{"compound": "Cu2O(100) representing native copper oxide (bridging OH density 5.6 nm⁻²) versus methyl-functionalized a-SiO2 representing SiOCH (Si-CH3 density 2.8 nm⁻², OH density 1.4 nm⁻²)", "system": "initial uptake of bis(ethylcyclopentadienyl)ruthenium after the inhibitor acetylacetone (enol) (100 Pa; a layer with a one-molecule gap in each cell wherever it stays), p_precursor = 10 Pa", "method": "transition-state theory on optB88-vdW//r2SCAN+rVV10 (no better than guessing on published processes)", "remark": "r2SCAN+rVV10 missed its lab check on sticking probabilities; first steps on ideal surfaces, not a film's selectivity; one patch of a glass that a learned potential made; the limits are for a further step that takes 1 s or no time; the slab may have a lower form; this approach missed its lab check on selectivity; uptake on SiOCH may be too high; uptake on oxidised Cu may be too low", "lower limit of log10 of the uptake rate on oxidised Cu over that on SiOCH (150 °C)": 4.7, "upper limit of log10 of the uptake rate on oxidised Cu over that on SiOCH (150 °C)": 8.4}